Simulation summary

BaAuSbSe3 (space group P21/m); rev-vdW-DF2; electronic density of states near the Fermi level (within about 0.4 eV) 0.109 states/eV per atom
Ga4Al4N7As (space group Cm), B-on-Al substitution (B_Al) (site 1 of 4), 1 out of 8; DFT-r2SCAN; electronic density of states near the Fermi level (within about 0.4 eV) 0.032 states/eV per atom
Fe4RhPt (space group P2/m); DFT-PBEsol; electronic density of states near the Fermi level (within about 0.4 eV) 0.929 states/eV per atom; spin polarization near the Fermi level -40.49 %; highest spin magnetic moment among all atomic sites 2.785 Bohr magnetons
Mg2Ir3Zn3 (space group Amm2), neutral missing Ir atom (v_Ir) (site 1 of 2), 24 atoms per supercell; HISS; electronic density of states near the Fermi level (within about 0.4 eV) 0.274 states/eV per atom
Ti3VMo4Pd4 (space group I4mm); vdW-DF2; electronic density of states near the Fermi level (within about 0.4 eV) 0.697 states/eV per atom
arsenopyrite-type cobalt diantimonide; DFT-r2SCAN; electronic density of states near the Fermi level (within about 0.4 eV) 0.218 states/eV per atom
Au2Cu (space group Pnma); DFT-HSE06; electronic density of states near the Fermi level (within about 0.4 eV) 0.235 states/eV per atom
CuAl2O4 (space group Fd-3m), Ir substituting for Al, 25% Ir; DFT-PBEsol; electronic density of states near the Fermi level (within about 0.4 eV) 0.516 states/eV per atom; spin polarization near the Fermi level -40.03 %; total spin magnetic moment of the cell 1.925 Bohr magnetons; highest spin magnetic moment among all atomic sites 0.438 Bohr magnetons
AuCu6Sn5 (space group P-6m2), neutral native Cu interstitial (Cu_i), 36 atoms per supercell; HSEsol; electronic density of states near the Fermi level (within about 0.4 eV) 0.298 states/eV per atom
Ca2RhPt3 (space group R-3m), neutral interstitial H (H_i), 24 atoms per supercell; DFT-PBEsol; electronic density of states near the Fermi level (within about 0.4 eV) 0.542 states/eV per atom
Pt7Cu (space group Fm-3m), Pb-on-Pt substitution (Pb_Pt) (next to 2 Cu and 10 Pt), dopant: Pb, 14.3%; DFT-PBEsol; electronic density of states near the Fermi level (within about 0.4 eV) 0.708 states/eV per atom
Nb6VPd (space group I4/mmm); DFT-r2SCAN; electronic density of states near the Fermi level (within about 0.4 eV) 0.996 states/eV per atom